{"compound": "TaMo₂ReSe₈", "space_group": "Pmm2, No. 25", "system": "neutral Mo-site vacancy (site 1 of 2), supercell of 24 atoms", "method": "PBEsol+DMFT", "largest lasting moment of a d shell in the paramagnet [μB]": 0.261, "largest instantaneous moment of a d shell [μB]": 1.773}
{"compound": "D022 NbPd₃", "space_group": "I4/mmm, No. 139", "system": "Sn substituting for Pd (site 1 of 2), substitution level 1/27", "method": "GGA-PBEsol", "density of states within about 0.4 eV of the Fermi level [states/eV per atom]": 0.502}
{"compound": "LaBiO₄", "space_group": "C2/c, No. 15", "system": "(001) facet, 8.3 Å slab", "method": "LDA", "remark": "doubtful: it includes the strain energy of another functional's geometry", "surface energy [J/m²]": 1.1}
{"compound": "Ga3Al4As6Sb", "space_group": "Imm2", "system": "neutral Ga vacancy (site 2 of 3), 28-atom cell", "method": "r²SCAN", "remark": "doubtful: the moment doesn't fit the electron count, so bands are partly filled on this k-mesh", "computed widest gap near the Fermi level [eV]": 0.770, "computed gap between filled and empty levels [eV]": 0.000}
{"compound": "AuPS₂", "space_group": "Pm, No. 6", "system": "two-dimensional crystal, 3-layer stack", "method": "r²SCAN", "remark": "doubtful", "electron affinity [eV]": 4.0}
{"compound": "La₂Pd₂Bi", "space_group": "P4/mbm, No. 127", "system": "neutral Bi antisite on the Pd site, supercell of 30 atoms", "method": "r²SCAN", "density of states within about 0.4 eV of the Fermi level [states/eV per atom]": 0.539}
{"compound": "alpha-NiMoO₄", "space_group": "C2/m, No. 12", "system": "Au substituting for Mo (site 2 of 2), substitution level 1/4", "method": "HSE", "lattice constant a [Å]": 9.309, "lattice constant b [Å]": 8.748, "lattice constant c [Å]": 7.671, "mean distance from the doped site to its 4 nearest neighbours [Å]": 2.244, "change in volume per atom [%]": -1.522}
{"compound": "Ag₂ZnI₄", "space_group": "Pmn2₁, No. 31", "system": "Hg substituting for Zn, substitution level 1/4", "method": "GGA-PBEsol", "substitution energy [eV]": 0.8}
{"compound": "InGaAlAs₃", "space_group": "C2, No. 5", "system": "neutral Al-site vacancy (site 2 of 2), supercell of 36 atoms", "method": "r²SCAN", "mean outward shift of the defect site's first shell of neighbours [Å]": -0.154, "largest shift of a host atom [Å]": 0.209}
{"compound": "PuCl3", "space_group": "P63/m", "system": "(0001) surface, 6.2 Å film", "method": "LDA+U", "largest spin moment on one atom [μB]": 4.799}
{"compound": "Nb3Au", "space_group": "P4/mmm", "system": "(110) surface, 4.8 Å film", "method": "v2-sregTM", "work function [eV]": 4.4}
{"compound": "Mg₄Rh₂AuCu", "space_group": "R3̄m, No. 166", "system": "neutral Au-site vacancy, supercell of 32 atoms", "method": "HSEsol", "density of states within about 0.4 eV of the Fermi level [states/eV per atom]": 0.309}
{"compound": "delta-Pd₂Al₃", "system": "Ta substituting for Al (6-fold site), substitution level 1/27", "method": "HISS", "density of states within about 0.4 eV of the Fermi level [states/eV per atom]": 0.197}
{"compound": "Sr₃Ca₄Zn", "space_group": "P4/mmm, No. 123", "system": "neutral C interstitial, supercell of 32 atoms", "method": "LDA", "density of states within about 0.4 eV of the Fermi level [states/eV per atom]": 1.031}
{"compound": "Nb₅CrMn₄", "space_group": "P4/mmm, No. 123", "system": "(110) facet, 8.6 Å slab", "method": "HSE12", "remark": "doubtful", "work function [eV]": 4.4}
{"compound": "Rb₂KRhCl₆", "space_group": "P3̄m1, No. 164", "system": "(112̄0) facet, 10.5 Å slab", "method": "r²SCAN", "surface energy [J/m²]": 0.2}